DFT results

| Formula | Functional | Remark | Electronic reaction energy ΔEr [eV] | ΔG_rxn (200 °C, each gas at 1 bar) [eV] | ΔG_rxn (300 °C, each gas at 1 bar) [eV] | ΔG_rxn (400 °C, each gas at 1 bar) [eV] |
|---|---|---|---|---|---|---|
| reaction of W(CO)6 gas with 18 H2 gas to form solid tungsten, 6 CH4(g) and 6 H2O(g) | rev-vdW-DF2 | this method missed its lab check, putting depositions too far uphill | -11.55 | -4.96 | -4.21 | -3.39 |